Within DFT (LDA), ordered Ti0.5Zr0.5O2 in C2/m (uniaxial [001] strain of +3%) (remark: doubtful) is found to have a CBM effective mass of 2.65 m0.
Within DFT (PBEsol), K4O5W in I4 (+2% biaxial strain in (110), no Poisson relaxation) is found to have a CBM effective mass of 0.69 m0.
Within DFT (PBEsol), AgAl2AuS4 in P222_1 is found to have a CBM effective mass of 0.18 m0.
Within DFT (LDA), Cl4Si in I-43m is found to have a CBM effective mass of 0.65 m0.
Within vdW-DF, NbF5 in P4/n (at 1.5 GPa) is found to have a CBM effective mass of 3.30 m0.
Within DFT (PBEsol), Ga6InN7 in R3m is found to have a CBM effective mass of 0.13 m0.
Mg2NCl in R-3m was studied in DFT (r2SCAN), where its CBM effective mass equals 0.26 m0.
Within HSEsol, CaI4In2 in C2/m is found to have a CBM effective mass of 0.60 m0.
ordered ZnTe0.25S0.25Se0.5 in P1 was studied in DFT (r2SCAN), where its CBM effective mass equals 0.15 m0.
BaMg2O7Si2 in C2/c (uniaxial [100] strain of +1%) was studied in DFT (r2SCAN), where its CBM effective mass equals 0.43 m0.
Within DFT (PBEsol), Sr4N2HBr in R-3m is found to have a CBM effective mass of 0.78 m0.
Al3N7Sc4 in R3m was studied in r²SCAN+rVV10, where its CBM effective mass equals 0.40 m0.
InO3Si in P-31m was studied in mBJ, where its CBM effective mass equals 0.46 m0.
Within DFT (r2SCAN), ordered Cs2Cd0.5Zn0.5Ge in C2/m is found to have a CBM effective mass of 0.52 m0.
BiNbO4 in Cmc21 (+0.75% biaxial strain in the (001) plane) was studied in DFT (PBEsol), where its CBM effective mass equals 0.78 m0.
Hg3Se5TeZn3 in P3m1 was studied in TASK, where its CBM effective mass equals 0.09 m0.
Within HISS, NiO4Y2 in I4/mmm is found to have a CBM effective mass of 0.50 m0.
Within mTASK, CuGaSiTe4 in I-4 (on the lattice of CuInSiTe4) is found to have a CBM effective mass of 0.26 m0.
Cs2GeSe4SnSr in Cm was studied in mBJ, where its CBM effective mass equals 0.52 m0.
C6H22Br4N2Sn in P-1 was studied in DFT (r2SCAN), where its CBM effective mass equals 0.97 m0.
Within DFT (r2SCAN), CaHfN2O8 in P-3 (remark: doubtful) is found to have a CBM effective mass of 3.37 m0.
Within r²SCAN+rVV10, ordered Mg0.2Hg0.4Zn0.4Se in R3m is found to have a CBM effective mass of 0.06 m0.
Within SCAN+rVV10, AgAlSiTe4 in I-4 (uniaxial [001] strain of +1.6%) is found to have a CBM effective mass of 0.46 m0.
Within rev-vdW-DF2, Mo2Se6W in P-6m2 (+3% biaxial strain in (0001), no Poisson relaxation) is found to have a CBM effective mass of 0.71 m0.